DFT results

silicon, oxygen–gold complex (O_i–Au_Si), charge 0, Cs symmetry, local vibrational mode: the highest of 2, an asymmetric Si-O-Si stretch
functional: PBEsol at r²SCAN's lattice
harmonic wavenumber (64-site cell, one k-point): 1044 cm-1

isolated neutral Sb–Pb atom pair, lowest electronic state identified
functional: scalar-relativistic r²SCAN
highest occupied orbital energy (0.9 Å apart): -2.52 eV
highest occupied orbital energy (1 Å apart): -2.22 eV
highest occupied orbital energy (1.1 Å apart): -2.54 eV
highest occupied orbital energy (1.2 Å apart): -3.03 eV
highest occupied orbital energy (1.3 Å apart): -3.51 eV
highest occupied orbital energy (1.4 Å apart): -3.94 eV

low-density non-crystalline InGaZnO4 (mass density 4.75 g/cm³), Zn atom (bonded to 4 O; 3.25 Å from the defect) at an O vacancy holding one H (charge +1; as H on metal; the missing O was bonded to 2 In and 1 Ga; nearest metals Ga at 1.8 Å, In at 2.3 Å, In at 2.7 Å, Zn at 3.2 Å and In at 3.5 Å)
functional: LAK on r²SCAN geometries
remark: such values missed their lab check; a learned potential made the glass
quadrupole coupling C_Q of ⁶⁷Zn: 14.4 MHz

Σ59 (553)[1-10] symmetric tilt grain boundary in fcc Cu
functional: PBEsol + Landauer transport
remark: the same calculation in r2SCAN missed its lab check
specific resistance: 0.210 fΩ m²
mean electron reflection probability: 19.2 %
Landauer conductance per area: 0.9139 ×10¹⁵ S/m²